DFT results

## Ba3PbO5 (P4/ncc)
r2SCAN+rVV10 results
ΔEf: -2.3 eV per atom

## Sc8Hf2N9 (R-3m)
DFT (r2SCAN) results
ΔEf: -2.1 eV per atom

## NiCu2Be2 (P4/mmm)
DFT (r2SCAN) results
ΔEf: -0.2 eV per atom

## BiZn6Al6Ir5O24 (P-3m1)
DFT (r2SCAN) results
ΔEf: -1.8 eV per atom